{"formula": "chalcopyrite magnesium germanium arsenide", "case": "(103) surface", "xc": "r2SCAN+rVV10", "surface energy per unit area [J/m2]": 0.86}
{"formula": "KNbF6", "sg": "P42/mcm", "case": "(110) surface", "xc": "r2SCAN", "surface energy per unit area [J/m2]": 0.16}
{"formula": "Fe5SiB2", "sg": "I4/mcm", "case": "(111) surface", "xc": "r2SCAN", "surface energy per unit area [J/m2]": 2.47}
{"formula": "Y2Si", "sg": "I4/mmm", "case": "(100) surface", "xc": "r2SCAN", "surface energy per unit area [J/m2]": 1.09}
{"formula": "xenotime-type scandium phosphate", "case": "(100) surface", "xc": "r2SCAN", "surface energy per unit area [J/m2]": 0.75}
{"formula": "NaPd4Zn8", "sg": "I4/mmm", "case": "(101) surface", "xc": "r2SCAN", "surface energy per unit area [J/m2]": 1.13}
{"formula": "SrMg5Si2", "sg": "Immm", "case": "(001) surface", "xc": "r2SCAN", "surface energy per unit area [J/m2]": 0.84}
{"formula": "Sr2MgNi16", "sg": "R3m", "case": "(01-12) surface", "xc": "r2SCAN", "surface energy per unit area [J/m2]": 1.64}
{"formula": "La2MgNi16", "sg": "R3m", "case": "(01-12) surface", "xc": "r2SCAN", "surface energy per unit area [J/m2]": 1.82}
{"formula": "Pm2YSi2", "sg": "P4/mbm", "case": "(110) surface", "xc": "r2SCAN", "surface energy per unit area [J/m2]": 1.29}
{"formula": "YZnGe", "sg": "P63/mmc", "case": "(0001) surface", "xc": "r2SCAN", "surface energy per unit area [J/m2]": 1.52}
{"formula": "Cu6InGe", "sg": "P-6m2", "case": "(11-20) surface", "xc": "r2SCAN+rVV10", "surface energy per unit area [J/m2]": 1.46}
{"formula": "Ca3Lu4O9", "sg": "R32", "case": "(01-12) surface", "xc": "r2SCAN", "surface energy per unit area [J/m2]": 1.18}
{"formula": "Ti8W7", "sg": "P42/mnm", "case": "(211) surface", "xc": "r2SCAN", "surface energy per unit area [J/m2]": 2.61}
{"formula": "In5P3S3", "sg": "Cm", "case": "(010) surface", "xc": "r2SCAN+rVV10", "surface energy per unit area [J/m2]": 0.73}
{"formula": "PrPd2As2", "sg": "I4/mmm", "case": "(105) surface", "xc": "r2SCAN", "surface energy per unit area [J/m2]": 0.83}
{"formula": "Hf5Ge3", "sg": "P63/mcm", "case": "(0001) surface", "xc": "r2SCAN", "surface energy per unit area [J/m2]": 1.89}
{"formula": "SrIn2P2", "sg": "P63/mmc", "case": "(10-10) surface", "xc": "r2SCAN+rVV10", "surface energy per unit area [J/m2]": 0.84}
{"formula": "cubic bismuth stannate", "case": "(110) surface", "xc": "r2SCAN", "remark": "may be polar", "surface energy per unit area [J/m2]": 1.19}
{"formula": "pyrochlore lanthanum hafnate", "sg": "Fd-3m", "case": "(211) surface", "xc": "r2SCAN", "surface energy per unit area [J/m2]": 1.85}
{"formula": "Mn5Co6Ga", "sg": "Cmmm", "case": "(010) surface", "xc": "r2SCAN", "surface energy per unit area [J/m2]": 2.18}
{"formula": "NdAu2Al2", "sg": "P4/nmm", "case": "(100) surface", "xc": "r2SCAN", "surface energy per unit area [J/m2]": 1.35}
{"formula": "Al2Hf5N3", "sg": "R-3m", "case": "(01-12) surface", "xc": "r2SCAN", "surface energy per unit area [J/m2]": 1.77}
{"formula": "La3Ga2Al9", "sg": "Immm", "case": "(100) surface", "xc": "r2SCAN", "surface energy per unit area [J/m2]": 0.97}
{"formula": "LiBaAlF6", "sg": "P21/c", "case": "(021) surface", "xc": "r2SCAN", "remark": "perhaps lowered by a distortion", "surface energy per unit area [J/m2]": 0.53}
{"formula": "Nb2CP MAX phase", "case": "(20-21) surface", "xc": "r2SCAN", "surface energy per unit area [J/m2]": 2.06}
{"formula": "Sc3Ga4", "sg": "Immm", "case": "(001) surface", "xc": "r2SCAN", "surface energy per unit area [J/m2]": 1.17}
{"formula": "YCu2Si2", "sg": "I4/mmm", "case": "(101) surface", "xc": "r2SCAN", "surface energy per unit area [J/m2]": 1.69}
{"formula": "Hf2ZnN", "sg": "Cmcm", "case": "(150) surface", "xc": "r2SCAN", "surface energy per unit area [J/m2]": 1.75}
{"formula": "chalcopyrite BeSiAs2", "sg": "I-42d", "case": "(100) surface", "xc": "r2SCAN", "surface energy per unit area [J/m2]": 1.11}
{"formula": "PrNi2Ge2", "sg": "I4/mmm", "case": "(116) surface, no spin", "xc": "r2SCAN", "surface energy per unit area [J/m2]": 1.32}
{"formula": "PrFe4B4", "sg": "P42/n", "case": "(100) surface", "xc": "r2SCAN", "surface energy per unit area [J/m2]": 2.01}